Computed values

According to a learned potential, at 300 K with vibrations, on a structure that the potential relaxed and DFT didn't, monoclinic Al2W3N6 (Cm, #8) has a MLIP atomic volume at room temperature with phonon contributions of 9.77 Å³ per atom. According to a learned potential, at 300 K with vibrations, on a structure that the potential relaxed and DFT didn't, hexagonal Ti3V2MoB12 (P6/mmm, #191) has a MLIP atomic volume at room temperature with phonon contributions of 8.36 Å³ per atom. According to a learned potential, at 300 K with vibrations, on a structure that the potential relaxed and DFT didn't, trigonal NiZnP2 (P-3m1, #164) has a MLIP atomic volume at room temperature with phonon contributions of 14.57 Å³ per atom. According to a learned potential, at 300 K with vibrations, on a structure that the potential relaxed and DFT didn't, tetragonal bismuth oxyfluoride (P4/nmm, #129) has a MLIP atomic volume at room temperature with phonon contributions of 15.22 Å³ per atom.